crystal	symmetry	system	method	remark	result
Hg4ZnSeTe4	Cm, No. 8	fixed Cd4ZnSeTe4 cell	PET-MAD-S 1.6 (machine-learned potential)	-	bulk modulus 44 GPa
ScRh4In3	R-3m, No. 166	[1-100], [0001] shear strain component = +6.75%	HSEsol	-	computed band gap 0.00 eV
TaSn2Pt2Se10	P-3m1, No. 164	under uniaxial strain of +1.6% in the [1-100] direction	DFT (LDA)	-	density of states within about 0.4 eV of the Fermi level 0.247 states/eV per atom
Mg5SeTe4	I-4, No. 82	-	HSE06@PBE	-	computed band gap 3.18 eV
WMoO6	-	sheet, under an in-plane biaxial strain of +1.6%	DFT (PBEsol)	doubtful	electron affinity 6.85 eV
Mo5Ni2	C2/m, No. 12	-	DFT (PBEsol)	-	volume 14.1 Å³/atom
AuSnSb	F-43m	-	DFT (r2SCAN)	-	volume 26.1 Å³/atom
Ge3Si4C3	R3m, No. 160	under 6 GPa	GFN1-xTB (tight binding)	-	density of states within about 0.2 eV of the Fermi level 0.140 states/eV per atom